Simulation summary

Within r²SCAN+rVV10, the reaction Si-H + NH3 → Si-NH2 + H2 of one molecule with one Si-H bond in hydrogenated amorphous silicon carbonitride (a-SiCN:H, 39 at.% H, Si₃₆N₂₂C₂₈H₅₄ cell) (at one 1.49 Å bond picked for a low product, with the attacked Si bonded to 1 H, 2 N and 1 C, and the leaving H to 1 Si, with the molecule beside it, before it reacts) (remark: the glass is a bond-switching model) is found to have a Si(attacked)–H(leaving) distance of 1.49 Å, a separation between the Si under attack and the incoming molecule's N of 3.50 Å, an interatomic distance between the reacting molecule's N and the migrating H of 1.02 Å and a H–H distance between the leaving and transferred atoms of 2.51 Å.